Within DFT-PBEsol, the (010) surface plane of FeCo2B (space group Pnma) (film 6.5 angstroms in thickness) is found to have a work function φ of 4.3 eV. Within DFT-r2SCAN, Sc substituting for Ca in 6R-CaSi2 (space group R-3m) (1 in 8) is found to have an a-axis length of 3.863 Å, a unit-cell parameter c of 29.66 Å, a mean dopant-site bond length (CN = 7) of 2.947 Å and a ΔV/V (per-atom volumes) of -2.565 %. Within rev-vdW-DF2, a film with its surfaces parallel to the (001) planes of Co3PtNi2 (about 10 Å thick, with ruthenium in place of the outermost cobalt) is found to have a net magnetization of 1.0 μ_B/atom. Within vdW-DF2, Va_Se^{0} in Li2SrSe2 (space group P-3m1) (30-atom supercell, elemental reference states) (remark: doubtful: it includes the strain energy of another functional's geometry) is found to have a formation energy E_f of 5.2 eV. O_N (next to 5 Al and 1 Ga) in Ga2Al5N7 (space group C2/m) (dopant: O, 7.14%) was studied in DFT-HSE06, where its calculated maximum bandgap in the neighbourhood of the Fermi energy equals 3.857 eV and its calculated HOMO-LUMO gap equals 0.000 eV. Within HSE06@PBE, a sheet of Sn2S3Se (space group Cm) (1 layer) is found to have a calculated smallest valence-to-conduction band gap at the same k-point of 1.950 eV. The (010) surface plane of Cu2ZnSiO4 (space group C2/m) (film 5.6 angstroms in thickness) was studied in HSE12, where its calculated E_g equals 3.3 eV. Within DFT-r2SCAN, the (001) surface plane of lanthanum orthotantalate (space group I41/a) (film 11.5 angstroms in thickness) is found to have an E_vac − E_CBM of 2.4 eV.